With HSE06, we obtain for Pd3Ni3Ag2AuIn6 in R3 a calculated band gap of 0.00 eV.
With HSE06, we obtain for a (100)-oriented surface of CaKAs in P4/nmm (t_film = 12.7 Å) a calculated band gap of 1.51 eV.
With HSE06, we obtain for a (112̄0)-oriented surface of Ga₂Pt₂ScCa in P3̄m1 (t_film = 4.4 Å) a calculated band gap of 0.00 eV.
Calculations on the (11-20) surface of YLuO3 in R3c (11.4 Å film) with HSE06 yield a calculated band gap of 4.64 eV.